CuAsTe (312) (Pnma, no. 62) by r2SCAN+rVV10 -> electron work function 5.14 eV
TaVB3 (151) (Cmcm, no. 63) by r2SCAN -> electron work function 4.07 eV
BaPd2InSn (201) (P4/nmm, no. 129) by r2SCAN -> electron work function 3.28 eV
PtSnO4 (100) (I4_1md, no. 109) by r2SCAN -> electron work function 6.87 eV
Pt5Au4 (211) (I4/mmm, no. 139) by r2SCAN -> electron work function 5.34 eV
Sc2MnH6 (331) (Fm-3m, no. 225) by r2SCAN -> electron work function 2.70 eV
MnFe2Sn3 (Cmmm), (010) surface by r2SCAN -> electron work function 4.36 eV
TiVCu (100) (P4/nmm, no. 129) by r2SCAN -> electron work function 3.70 eV
Sc2Ni2Zn (P4/mbm), (211) surface, no spin by r2SCAN -> electron work function 3.71 eV
Sc2SiSe (001) (I4_1/amd, no. 141) by r2SCAN -> electron work function 4.15 eV
Ca3Ag4Al7 (001) (C2/m, no. 12) by r2SCAN -> electron work function 3.91 eV
Sc4TiNi5 (111) (P4/mmm, no. 123), spin-unpolarized by r2SCAN -> electron work function 3.51 eV
Hf2NbTe2 (001) (I4/mmm, no. 139) by r2SCAN+rVV10 -> electron work function 4.00 eV
Sc2Hf3N4 (C2/m), (201) surface by r2SCAN -> electron work function 3.17 eV
Sc2O (P-3m1), (01-11) surface by r2SCAN -> electron work function 3.18 eV
Ti5CoSb2 (100) (I4/mcm, no. 140) by r2SCAN -> electron work function 4.01 eV